{"compound": "monoclinic CdZnBaCs2S4", "space_group": "Cm", "method": "B1WC", "remark": "doubtful: it includes the strain energy of another functional's geometry", "mixing enthalpy with respect to C2/m Cs2BaZn2S4 and C2/m Cs2BaCd2S4 [meV per atom]": 9.264}